compound; case; functional; remark; result
a free-standing (100) film of 6 cation layers cut from monoclinic (P21/c) HfO2; with 2 × (O replaced by NH) on each face per 27 Å² cell; r2SCAN+rVV10; not checked against measurements; "layer-averaged cation Bader charge (cation layer 1 from the surface, mean of top and bottom) 2.51 e; layer-averaged cation Bader charge (cation layer 2 from the surface, mean of top and bottom) 2.60 e; layer-averaged cation Bader charge (cation layer 3 from the surface, mean of top and bottom) 2.65 e"
free-standing Hf₀.₅Zr₀.₅O₂ slab (parent phase: monoclinic P21/c, orientation: (110), cation layers: 10); Hf and Zr alternating from plane to plane, clean and uncapped; r2SCAN+rVV10; not checked against measurements; "average Bader charge on the cations of cation plane 1, counting from the surface of higher vacuum energy 2.59 e; average Bader charge on the cations of cation plane 2, counting from the surface of higher vacuum energy 2.64 e; average Bader charge on the cations of cation plane 3, counting from the surface of higher vacuum energy 2.66 e; average Bader charge on the cations of cation plane 4, counting from the surface of higher vacuum energy 2.66 e; average Bader charge on the cations of cation plane 5, counting from the surface of higher vacuum energy 2.66 e; average Bader charge on the cations of cation plane 6, counting from the surface of higher vacuum energy 2.66 e"
freestanding ZnO thin film with (11-20) orientation and 10 cation layers derived from the wurtzite structure (P63mc); 2 N substituted for 3 O, 1× per 29 Å² surface cell on each side; r2SCAN+rVV10; not checked against measurements; "layer-averaged cation Bader charge (cation layer 1 from the surface, mean of top and bottom) 0.96 e; layer-averaged cation Bader charge (cation layer 2 from the surface, mean of top and bottom) 1.09 e; layer-averaged cation Bader charge (cation layer 3 from the surface, mean of top and bottom) 1.22 e; layer-averaged cation Bader charge (cation layer 4 from the surface, mean of top and bottom) 1.26 e; layer-averaged cation Bader charge (cation layer 5 from the surface, mean of top and bottom) 1.27 e"
freestanding (010)-oriented antipolar Pbca ZrO₂ thin film with a thickness of 2 cation layers; Miller indices referred to a 10.1 × 5.3 × 5.1 Å cell, clean surface; r2SCAN+rVV10; "not checked against measurements; the film left that phase as it relaxed, and what it became depends on the search"; layer-averaged cation Bader charge (cation layer 1 from the surface, mean of top and bottom) 2.58 e
free-standing β-Ga₂O₃ (100) slab (C2/m phase) with 6 cation layers; indexed with a = 12.2 Å, b = 3.0 Å, c = 5.8 Å, (2×1) slab, each surface with 2 adsorbed HCl per 35 Å²; r2SCAN+rVV10; not checked against measurements; "layer-averaged cation Bader charge (cation layer 1 from the surface, mean of top and bottom) 1.92 e; layer-averaged cation Bader charge (cation layer 2 from the surface, mean of top and bottom) 1.95 e; layer-averaged cation Bader charge (cation layer 3 from the surface, mean of top and bottom) 1.96 e"